scalar-relativistic Hartree-Fock run on Cr + Y system (two neutral atoms in free space), lowest-energy spin-unrestricted solution found (remark: unlike r2SCAN's) finished: number of excess majority-spin electrons at a distance of 1.3 Å = 3, number of excess majority-spin electrons at a distance of 1.4 Å = 3, number of excess majority-spin electrons at a distance of 1.5 Å = 3, number of excess majority-spin electrons at a distance of 2.2 Å = 5
scalar-relativistic LDA run on P + Ti system (two neutral atoms in free space), lowest-energy spin-unrestricted solution found (remark: unlike r2SCAN's) finished: number of excess majority-spin electrons at a distance of 1.4 Å = 1, number of excess majority-spin electrons at a distance of 1.5 Å = 1
scalar-relativistic Hartree-Fock run on Kr + Xe system (two neutral atoms in free space), lowest-energy spin-unrestricted solution found (remark: unlike r2SCAN's) finished: number of excess majority-spin electrons at a distance of 0.5 Å = 6
scalar-relativistic r2SCAN run on an isolated pair of neutral Ti and Cu atoms, lowest electronic state found, spin-unrestricted finished: number of excess majority-spin electrons at a distance of 1.8 Å = 3, number of excess majority-spin electrons at a distance of 2 Å = 3
scalar-relativistic PBE0 run on I + Lu system (two neutral atoms in free space), lowest-energy spin-unrestricted solution found (remark: unlike r2SCAN's) finished: number of excess majority-spin electrons at a distance of 0.4 Å = 2, number of excess majority-spin electrons at a distance of 1 Å = 0.00, number of excess majority-spin electrons at a distance of 1.2 Å = 2, number of excess majority-spin electrons at a distance of 1.3 Å = 2, number of excess majority-spin electrons at a distance of 1.6 Å = 0.00
scalar-relativistic Hartree-Fock run on Se + Ag system (two neutral atoms in free space), lowest-energy spin-unrestricted solution found (remark: unlike r2SCAN's) finished: number of excess majority-spin electrons at a distance of 0.35 Å = 3
scalar-relativistic LDA run on an isolated pair of neutral B and Ar atoms, lowest electronic state found, spin-unrestricted (remark: unlike r2SCAN's) finished: number of excess majority-spin electrons at a distance of 0.25 Å = 1, number of excess majority-spin electrons at a distance of 0.7 Å = 1
scalar-relativistic Hartree-Fock run on an isolated pair of neutral N and Pd atoms, lowest electronic state found, spin-unrestricted (remark: unlike r2SCAN's) finished: number of excess majority-spin electrons at a distance of 0.6 Å = 3, number of excess majority-spin electrons at a distance of 0.7 Å = 3, number of excess majority-spin electrons at a distance of 0.8 Å = 3, number of excess majority-spin electrons at a distance of 0.9 Å = 3, number of excess majority-spin electrons at a distance of 1 Å = 3
scalar-relativistic ωB97M-V run on He + Nb system (two neutral atoms in free space), lowest-energy spin-unrestricted solution found (remark: unlike r2SCAN's) finished: number of excess majority-spin electrons at a distance of 1 Å = 3, number of excess majority-spin electrons at a distance of 1.1 Å = 3
scalar-relativistic CCSD(T) run on Si + Sn system (two neutral atoms in free space), lowest-energy spin-unrestricted solution found (remark: unlike r2SCAN's) finished: number of excess majority-spin electrons at a distance of 0.5 Å = 0.00, number of excess majority-spin electrons at a distance of 2 Å = 0.00
scalar-relativistic r2SCAN run on Ca + Co system (two neutral atoms in free space), lowest-energy spin-unrestricted solution found (remark: spin-contaminated, so the true ground state's may differ) finished: number of excess majority-spin electrons at a distance of 2 Å = 1
scalar-relativistic r2SCAN run on an isolated pair of neutral He and Rh atoms, lowest electronic state found, spin-unrestricted finished: number of excess majority-spin electrons at a distance of 0.3 Å = 1, number of excess majority-spin electrons at a distance of 0.35 Å = 1, number of excess majority-spin electrons at a distance of 0.4 Å = 1, number of excess majority-spin electrons at a distance of 0.45 Å = 1, number of excess majority-spin electrons at a distance of 0.5 Å = 1, number of excess majority-spin electrons at a distance of 0.6 Å = 1